First-principles data

compound; symmetry; functional; theoretical direct gap E_g,dir [eV]
BaGaInS4; P4/nbm; DFT-HSE06; 3.835
orthorhombic CsAuMgTe₂; Cmme; RS-DDH; 3.596